First-principles data

CsLi4NbO5 [P-1]
functional: r²SCAN
electron mass (at 13° from the normal to the ac plane): 1.4 m_e
electron mass (at 4° from a): 2.5 m_e
electron mass (at 2° from the normal to the ab plane): 25 m_e

K2CoSiO4 [Pca21]
functional: r²SCAN+U
electron mass (along a): 0.57 m_e
electron mass (along b): 0.58 m_e
electron mass (along c): 0.67 m_e

C16H28CuN2O10S4 [P-1]
functional: r²SCAN+rVV10
electron mass (at 8° from a): 0.85 m_e
electron mass (at 19° from the normal to the ac plane): 2.6 m_e

cuspidine-type Nd4Al2O9
functional: r²SCAN
electron mass (at 18° from [101]): 0.52 m_e
electron mass (across that direction): 0.56 m_e

Cs3Nb2Br9 [P6_3/mmc]
functional: r²SCAN+rVV10
electron mass (in the ab plane): 39 m_e
electron mass (along c): 18 m_e

OsTc2O8 [P-3m1]
functional: r²SCAN+rVV10
electron mass (in the ab plane): 0.63 m_e
electron mass (along c): 4.1 m_e

CuAlTeS [Cc]
functional: r²SCAN
electron mass (at 15° from the normal to the ab plane): 0.31 m_e
electron mass (at 15° from a): 0.32 m_e
electron mass (along b): 0.34 m_e

NaLiB2N2H10 [P-1]
functional: r²SCAN+rVV10
electron mass (at 14° from [110]): 0.87 m_e
electron mass (at 21° from [101]): 1.9 m_e
electron mass (at 14° from [1−1−1]): 4.0 m_e

CuICl [P-1]
functional: r²SCAN+rVV10
electron mass (along [1−10]): 0.66 m_e
electron mass (at 21° from [101]): 1.9 m_e
electron mass (at 30° from [11−1]): 19 m_e

Na2Si2O5 [P2_1/c]
functional: r²SCAN
electron mass (at 2° from the normal to the ab plane): 0.50 m_e
electron mass (across that direction): 0.51 m_e

Au4I3Cl [Cmm2]
functional: r²SCAN+rVV10
electron mass (along c): 0.39 m_e
electron mass (along b): 0.62 m_e
electron mass (along a): 0.81 m_e

Sr3P2S8 [P-3m1]
functional: r²SCAN
electron mass (in the ab plane): 0.41 m_e
electron mass (along c): 1.1 m_e

Fe3TeO8 [P2]
functional: r²SCAN+U
electron mass (at 16° from c): 0.60 m_e
electron mass (along b): 1.4 m_e
electron mass (at 16° from the normal to the bc plane): 1.7 m_e

C6H6I2N2O [P-1]
functional: r²SCAN+rVV10
electron mass (at 16° from c): 1.7 m_e
electron mass (at 11° from [1−10]): 7.8 m_e
electron mass (at 18° from [110]): 20 m_e

Na2BaFeV2O8 [C2/m]
functional: r²SCAN+U
electron mass (along b): 1.6 m_e
electron mass (at 9° from the normal to the bc plane): 7.9 m_e
electron mass (at 9° from c): 13 m_e

Cs2Cu3F8 [C2/m]
functional: r²SCAN
electron mass (along a): 43 m_e